gaseous CH2NH2, name: aminomethyl radical by ωB97M-V//ωB97X-D3(BJ) (remark: not checked against measurements) -> vertical ionisation energy (VIE) 7.01 eV
gaseous Hf(SH)4, name: tetrakis(sulfanyl)hafnium by CCSD(T)//ωB97X-D3(BJ) (remark: not checked against measurements) -> vertical ionisation energy (VIE) 9.95 eV, first adiabatic ionization energy 9.27 eV, VEA 0.59 eV, electron affinity (adiabatic) 1.19 eV, vertical detachment energy of the anion 1.55 eV
gaseous BF3(thf), name: trifluoro(tetrahydrofuran)boron by PBE0-D3(BJ)//ωB97X-D3(BJ) (remark: not checked against measurements) -> vertical ionisation energy (VIE) 11.35 eV, adiabatic ionization energy (cation is a weakly bound complex of fragments) 9.57 eV
gaseous VCl3(NCO), name: trichloro(isocyanato)vanadium by r2SCAN-D4//ωB97X-D3(BJ) (remark: not checked against measurements) -> vertical ionisation energy (VIE) 8.69 eV, first adiabatic ionization energy 8.53 eV, VEA 3.04 eV, electron affinity (adiabatic) 3.58 eV, vertical detachment energy of the anion 3.94 eV